Q: What does transition-state theory on r2SCAN+rVV10 give for the reaction Ru(tmm)(CO)3 → C7H5O3Ru* + H* (by C-H scission; Ru(tmm)(CO)3 = tricarbonyl(trimethylenemethane)ruthenium) at a full inhibitor layer of ethanol (bound by EtOH → C2H5O* + ½ H2; 5.9 per nm²), less one molecule per cell, on clean Mo(110) (1.54 nm² surface unit cell, gas-phase pressure of 10 Pa) (remark: not checked against measurements; a lower path may exist; from a constrained structure, not a true saddle; the inhibitors move aside, over an unknown barrier; the reference layer relaxed to a lower form; the top may be a constrained point on the way into the layer; with estimated vibrations)?
A: The log10 of the prefactor of the reaction from the adsorbed state in s⁻¹ (250 °C) is 14.5 and the log10 of the rate constant of the reaction from the adsorbed state in s⁻¹ (250 °C) is 4.2.

Q: What does transition-state theory on r2SCAN+rVV10 give for the reaction O-H* + Ru(EtCp)2 → O-Ru(EtCp)* + EtCpH (Ru(EtCp)2 = bis(ethylcyclopentadienyl)ruthenium) at a full inhibitor layer of (dimethylamino)trimethylsilane (bound by SiMe3(NMe2) + H* → SiC3H9* + C2H7N; 2.8 per nm²) on wurtzite CoO(0001) with 5.7 bridging OH per nm² (a model of native cobalt oxide) (1.40 nm² surface unit cell, gas-phase pressure of 10 Pa) (remark: not checked against measurements; from a constrained structure, not a true saddle; with estimated vibrations)?
A: The log10 of the prefactor of the reaction from the adsorbed state in s⁻¹ (250 °C) is 13.3 and the log10 of the rate constant of the reaction from the adsorbed state in s⁻¹ (250 °C) is -39.4.

Task: estimate the transition-state theory on r2SCAN+rVV10 result for the reaction O-[C3H9Si]* + Cu(dmap)2 → O-Cu(dmap)* + [C3H9Si]dmap (Cu(dmap)2 = bis(1-dimethylamino-2-propoxo)copper) at a full inhibitor layer of (dimethylamino)trimethylsilane (bound by SiMe3(NMe2) + H* → SiC3H9* + C2H7N; 2.8 per nm²) on amorphous SiO2 film surface with an areal OH density of 4.1/nm² (1.45 nm² surface unit cell, gas-phase pressure of 10 Pa) (remark: not checked against measurements; an unconfirmed saddle; crowded by its periodic images; one patch of a glass that a learned potential made; the slab has a lower form; with estimated vibrations).
Answer: log10 of the prefactor of the reaction from the adsorbed state in s⁻¹ (250 °C) 9.9 and log10 of the rate constant of the reaction from the adsorbed state in s⁻¹ (250 °C) -13.4

Task: estimate the transition-state theory on r2SCAN+rVV10 result for the reaction Hf(NMe2)4 → Hf(NMe2)3* + NMe2* (Hf(NMe2)4 = tetrakis(dimethylamido)hafnium) at a full inhibitor layer of 1-octanethiol (bound by OctSH → C8H17S* + ½ H2; 6.1 per nm²) on clean W(110) (1.48 nm² surface unit cell, gas-phase pressure of 10 Pa) (remark: not checked against measurements; from a constrained structure, not a true saddle; the inhibitors move aside, over an unknown barrier; with estimated vibrations).
Answer: log10 of the prefactor of the reaction from the adsorbed state in s⁻¹ (250 °C) 8.2 and log10 of the rate constant of the reaction from the adsorbed state in s⁻¹ (250 °C) -132.6

Q: What does transition-state theory on r2SCAN+rVV10 give for the reaction O-H* + HfCp(NMe2)3 → O-Hf(NMe2)3* + CpH (HfCp(NMe2)3 = (cyclopentadienyl)tris(dimethylamido)hafnium) on hydroxyl-covered (-111) face of monoclinic-phase HfO2 with 2.3 singly coordinated and 2.3 bridging OH species per nm² (1.31 nm² surface unit cell, gas-phase pressure of 10 Pa) (remark: this method missed its lab check on sticking probabilities; a lower path may exist; with estimated vibrations)?
A: The log10 of the prefactor of the reaction from the adsorbed state in s⁻¹ (250 °C) is 13.9 and the log10 of the rate constant of the reaction from the adsorbed state in s⁻¹ (250 °C) is 6.2.

Q: What does transition-state theory on r2SCAN+rVV10 give for the reaction [C6H5O]* + Hf(NMe2)4 → NMe2* + [C6H5O]Hf(NMe2)3* (Hf(NMe2)4 = tetrakis(dimethylamido)hafnium) at a full inhibitor layer of phenol (bound by phenol → C6H5O* + ½ H2; 2.5 per nm²), less one molecule per cell, on clean Ru(0001) (1.57 nm² surface unit cell, gas-phase pressure of 10 Pa) (remark: not checked against measurements; an unconfirmed saddle; with estimated vibrations)?
A: The log10 of the prefactor of the reaction from the adsorbed state in s⁻¹ (250 °C) is 8.6 and the log10 of the rate constant of the reaction from the adsorbed state in s⁻¹ (250 °C) is 2.3.

Task: estimate the transition-state theory on r2SCAN+rVV10 result for the reaction [C6H5O3P]H* + Ru(EtCp)2 → [C6H5O3P]Ru(EtCp)* + EtCpH (Ru(EtCp)2 = bis(ethylcyclopentadienyl)ruthenium) at a full inhibitor layer of phenylphosphonic acid (bound by PhPO3H2 → PC6H6O3* + ½ H2; 4.5 per nm²) on clean TiN (100) facet (1.78 nm² surface unit cell, gas-phase pressure of 10 Pa) (remark: not checked against measurements; from a constrained structure, not a true saddle; its electronic state is in doubt; with estimated vibrations).
Answer: log10 of the prefactor of the reaction from the adsorbed state in s⁻¹ (250 °C) 13.5 and log10 of the rate constant of the reaction from the adsorbed state in s⁻¹ (250 °C) -53.8

Q: What does transition-state theory on r2SCAN+rVV10 give for the reaction O-[C3H9Si]* + Ru(EtCp)2 → O-Ru(EtCp)* + [C3H9Si]EtCp (Ru(EtCp)2 = bis(ethylcyclopentadienyl)ruthenium) at a full inhibitor layer of (dimethylamino)trimethylsilane (bound by SiMe3(NMe2) + H* → SiC3H9* + C2H7N; 2.7 per nm²), less one molecule per cell, on a-MoO3 with 4.1 OH/nm² (Mo native oxide model) (1.46 nm² surface unit cell, gas-phase pressure of 10 Pa) (remark: not checked against measurements; a lower path may exist; a structure isn't fully relaxed; from a constrained structure, not a true saddle; its electronic state is in doubt; one patch of a glass that a learned potential made; with estimated vibrations)?
A: The log10 of the prefactor of the reaction from the adsorbed state in s⁻¹ (250 °C) is 13.2 and the log10 of the rate constant of the reaction from the adsorbed state in s⁻¹ (250 °C) is -41.6.

Task: estimate the transition-state theory on r2SCAN+rVV10 result for the reaction Ru(EtCp)2 → Ru(EtCp)* + EtCp* (Ru(EtCp)2 = bis(ethylcyclopentadienyl)ruthenium) on hydroxylated hexagonal La2O3(0001), with 10.0 OH per nm² (1.20 nm² cell, gas at 10 Pa) (remark: this method missed its lab check on sticking probabilities; crowded by its periodic images; the saddle covers only part of the step; the slab has a lower form; the surface has many forms, and lower ones may exist; with estimated vibrations).
Answer: log10 of the prefactor of the reaction from the adsorbed state in s⁻¹ (250 °C) 12.3 and log10 of the rate constant of the reaction from the adsorbed state in s⁻¹ (250 °C) -14.2

Q: What does transition-state theory on r2SCAN+rVV10 give for the reaction AlH3(NMe3) → AlH2(NMe3)* + H* (AlH3(NMe3) = trihydrido(trimethylamine)aluminium) at a full inhibitor layer of butanethiol (bound by BuSH → C4H9S* + ½ H2; 6.1 per nm²) on bare Cu(111) (1.48 nm² cell, gas at 10 Pa) (remark: not checked against measurements; a surface atom is drawn up, over an unknown barrier; from a constrained structure, not a true saddle; with estimated vibrations)?
A: The log10 of the prefactor of the reaction from the adsorbed state in s⁻¹ (250 °C) is 12.3 and the log10 of the rate constant of the reaction from the adsorbed state in s⁻¹ (250 °C) is -20.7.

Task: estimate the transition-state theory on r2SCAN+rVV10 result for the reaction HfCp(NMe2)3 → Hf(C5H5)(NMe2)2* + NMe2* (HfCp(NMe2)3 = (cyclopentadienyl)tris(dimethylamido)hafnium) on clean NiAl (110) facet (0.92 nm² surface unit cell, gas-phase pressure of 10 Pa) (remark: this method missed its lab check on sticking probabilities; crowded by its periodic images; the saddle may be that of another motion).
Answer: log10 of the prefactor of the reaction from the adsorbed state in s⁻¹ (250 °C) 13.4 and log10 of the rate constant of the reaction from the adsorbed state in s⁻¹ (250 °C) 8.2

Task: estimate the transition-state theory on r2SCAN+rVV10 result for the reaction Hf(NMe2)4 → Hf(NMe2)3* + NMe2* (Hf(NMe2)4 = tetrakis(dimethylamido)hafnium) at a full inhibitor layer of pyridine (bound by pyridine → C5H4N* + ½ H2; 4.2 per nm²), less one molecule per cell, on clean Pt(111) (1.67 nm² surface unit cell, gas-phase pressure of 10 Pa) (remark: not checked against measurements; from a constrained structure, not a true saddle; with estimated vibrations).
Answer: log10 of the prefactor of the reaction from the adsorbed state in s⁻¹ (250 °C) 7.9 and log10 of the rate constant of the reaction from the adsorbed state in s⁻¹ (250 °C) -15.4

Q: What does transition-state theory on r2SCAN+rVV10 give for the reaction [C5H15NSi]* + HfCl4 → [C5H15NSi]·HfCl4 at a full inhibitor layer of (dimethylamino)trimethylsilane (bound by SiMe3(NMe2) → SiMe3(NMe2)*; 0.9 per nm²) on amorphous Al2O3 with 7.2 F per nm² (1.11 nm² cell, gas at 10 Pa) (remark: not checked against measurements; one patch of a glass that a learned potential made; the slab has a lower form; with estimated vibrations)?
A: The log10 of the prefactor of the reaction from the adsorbed state in s⁻¹ (250 °C) is 13.1 and the log10 of the rate constant of the reaction from the adsorbed state in s⁻¹ (250 °C) is -12.2.